crystal  space group  case  theory  remark  E_surf [J/m²]  experiment
Pt2PdSi(111) slab  #62  -  r2SCAN  -  1.61  -
SrWO4(100) slab  #141  -  r²SCAN+rVV10  -  0.48  -
CsGdZnSe3  Cmcm  (010) surface  r²SCAN+rVV10  -  0.37  -
lithium niobate-type MgTiO3(10-14) slab  -  -  PBEsol  -  1.38  -
Al3MoO6  P21/m  (100) surface  r²SCAN+U  -  0.94  -
TlAlTeO6  P321  (11-20) surface  r2SCAN  -  1.07  -
MgHfSe3(0001) slab  #148  -  r²SCAN+rVV10  -  0.20  -
SrGeOSe2(102) slab  #19  -  r²SCAN+rVV10  -  0.57  -
SrAl2Ge2(01-11) slab  #164  -  r2SCAN  -  0.58  -
2H-GaAs(10-13) slab  -  -  r2SCAN  -  0.79  GaAs (zinc-blende, F-43m): surface energy 0.86 J/m² ((110) face)
ordered Sr0.5Ca1.5PI(10-14) slab  #166  -  r2SCAN  -  0.74  -
Ba10As2Se7(10-1) slab  #14  -  r2SCAN  -  0.39  -
Li2Zr5N7(001) slab  #139  -  PBEsol  -  1.00  -
Sc5Hf2Ta3Os10(114) slab  #139  -  PBEsol  -  3.21  -
BaHgO2(10-10) slab  #193  -  r²SCAN+rVV10  -  0.54  -
Y8AgIn7O24(210) slab  #2  -  r2SCAN  -  1.22  -
Mg2PdTe2  I-42d  (001) surface  r2SCAN  -  0.48  -
Sr11P6O2(100) slab  #115  -  r2SCAN  may be polar  0.75  -
ordered TlBr0.25Cl0.75(321) slab  #229  -  r²SCAN+rVV10  -  0.30  -
TaPt5Si(113) slab  #123  -  r2SCAN  -  1.55  -
MgV4O8(001) slab  #44  -  r2SCAN  -  0.67  -
AgAuSe  C2/m  (11-1) surface  r2SCAN  -  0.27  -
hematite (Fe2O3)  -  (0001)-oriented surface  r²SCAN+U+rVV10  -  1.64  Fe2O3 (R-3c): mean surface energy 1.35 J/m² (300 K)
ZrGa2Al  P4/mmm  (221) surface  r2SCAN  -  1.06  -
Sr16Sn7PoO32(010) slab  #10  -  r2SCAN  -  0.89  -
Zr2Ge3  Pmmn  (110) surface  r2SCAN  -  1.35  -
Ba2La2GeS3(001) slab  #51  -  r²SCAN+rVV10  -  0.41  -
ABW-type CsFeSiO4(100) slab  -  -  r²SCAN+U  -  0.51  -
ZrMoC2  P63/mmc  (10-11) surface  r2SCAN  -  2.88  -
Li4RhH4  I4/m  (101) surface  PBEsol  -  0.73  -
CdZn2Sn3N6(310) slab  #33  -  r²SCAN+rVV10  may be polar  1.69  -
C-type La2O3(111) slab  -  -  r2SCAN  -  0.75  -